Computed values

At the LC-ωPBE-D3(BJ)/SMD//B3LYP-D4 level, the aqueous cleavage of the Si-Si bond of SiHF-Si on an edge of a ten-atom cage cut from silicon and capped with H, as on a (100) face (a cluster model of silicon) by acid hydrolysis with H3O⁺ (3 further explicit waters, etchant at 1 mol/L, an alternative to the lowest path found, direct path with no adduct) (remark: this method missed its lab check; probably too high, as the hydronium must stay beside the bond) shows a Gibbs energy barrier at 25 °C (largest rise from the reactants or any minimum reached first) of 165.6 kJ/mol.
According to PBE0-D3(BJ)/SMD//B3LYP-D4, Ge-Ge scission by NH₂O⁻(aq) (Ge model cluster: GeH(GeH₃)(OH)-GeH₃) (3 further explicit waters, etchant at 1 mol/L, associative path) (remark: this method missed its lab check; ωB97M-V's barriers for Ge and SiGe are far above those from measured etch rates) has a Gibbs energy barrier at 25 °C (largest rise from the reactants or any minimum reached first) of 73.5 kJ/mol and a log10 of the Eyring rate per bond in s⁻¹ (25 °C, 1 mol/L of etchant) of -0.1.